Computed values

Mg₃NbRh₄ in I4/mmm by r²SCAN => nearest-neighbour Mg–Rh distance 2.67 Å, nearest-neighbour Nb–Rh distance 2.67 Å
Cs₂AgMoCl₆ in R3̄m by r2SCAN+U+rVV10 => nearest-neighbour Mo–Cl distance 2.47 Å, nearest-neighbour Ag–Cl distance 2.64 Å, nearest-neighbour Cs–Cl distance 3.65 Å
BaCa4Mg5 in P4/mmm by r²SCAN => nearest-neighbour Ca–Mg distance 3.42 Å, nearest-neighbour Ba–Mg distance 3.78 Å
Na₂ZnNiF₆ in P2₁/c by r2SCAN+U => nearest-neighbour Ni–F distance 2.01 Å, nearest-neighbour Zn–F distance 2.02 Å, nearest-neighbour Na–F distance 2.26 Å
AcMgTcO₆ in P312 by r²SCAN => nearest-neighbour Tc–O distance 1.87 Å, nearest-neighbour Mg–O distance 2.04 Å, nearest-neighbour Ac–O distance 2.52 Å
La2Ir3Al5 in Ibam by r²SCAN => nearest-neighbour Ir–Al distance 2.50 Å, nearest-neighbour La–Al distance 3.12 Å
La2Cu2SnSi in P-6m2 by r²SCAN => nearest-neighbour Cu–Si distance 2.54 Å, nearest-neighbour Cu–Sn distance 2.54 Å, nearest-neighbour La–Cu distance 3.23 Å
HfTiPd₂Cu₂Al₂ in P4̄m2 by r²SCAN => nearest-neighbour Cu–Al distance 2.63 Å, nearest-neighbour Ti–Cu distance 2.63 Å, nearest-neighbour Pd–Al distance 2.64 Å, nearest-neighbour Ti–Pd distance 2.64 Å, nearest-neighbour Hf–Pd distance 2.72 Å